Simulation summary

Compound  Case  Functional  Remark  Minimum energy thermochemically required for the reaction at 0 K [eV]
the gas-phase dissociative ionization e⁻ + WCl2 → WCl⁺ + Cl + 2 e⁻  -  r2SCAN-D4//ωB97X-D3(BJ)  not checked against measurements; a ground state's spin is unsure  12.54
the gas-phase dissociative ionization e⁻ + CF3COMe → CH3C(O)CF2⁺ + F + 2 e⁻  parent molecule: 1,1,1-trifluoroacetone  PBE0-D3(BJ)//ωB97X-D3(BJ)  -  13.57
polar dissociation of an isolated GeFCl3 molecule to GeCl3⁺ and F⁻ by electron impact  -  CCSD(T)//ωB97X-D3(BJ)  not checked against measurements  10.31
the gas-phase dissociative ionization e⁻ + GaH3(NCMe) → GaH3⁺ (as loosely held pieces) + MeCN + 2 e⁻  NCMe: acetonitrile  ωB97M-V//ωB97X-D3(BJ)  not checked against measurements  10.81
the gas-phase ion-pair formation e⁻ + SiMe4 → SiMe3⁺ + CH3⁻ + e⁻  -  ωB97M-V//ωB97X-D3(BJ)  not checked against measurements  10.02
dissociation of an isolated SiHFBr molecule into SiHF and Br⁻ upon capture of a free electron  -  B2GP-PLYP-D3(BJ)//ωB97X-D3(BJ)  not checked against measurements  -0.53
the gas-phase dissociative ionization e⁻ + SbI → Sb + I⁺ + 2 e⁻  -  CCSD(T)//ωB97X-D3(BJ)  not checked against measurements  12.16
dissociation of an isolated InHCl2 molecule into InHCl and Cl⁻ upon capture of a free electron  -  B2GP-PLYP-D3(BJ)//ωB97X-D3(BJ)  not checked against measurements  0.35